Calculated properties

cubic BN, uniaxial strain ε = -1% along [001] by PET-MAD-S 1.6 (machine-learned potential) => energy relative to the unstrained cell 1.170 meV/atom, uniaxial stress, positive in tension -6.439 GPa
PtCs$_{2}$Cl$_{2}$Br$_{2}$ [Pmm2], under biaxial strain of -3% in the (001) plane by PBEsol => energy relative to the unstrained cell 5.288 meV/atom, mean in-plane stress, positive in tension -0.774 GPa
Be$_{2}$STe [I-42d], +3.6% equibiaxial strain in (001), other strain components zero by PET-OMat-S (machine-learned potential) => energy relative to the unstrained cell 22.17 meV/atom, mean in-plane stress, positive in tension 5.052 GPa
AlGaPSb [Pmm2], under biaxial strain of +2% in the (010) plane by MS0 => energy relative to the unstrained cell 10.91 meV/atom, mean in-plane stress, positive in tension 3.207 GPa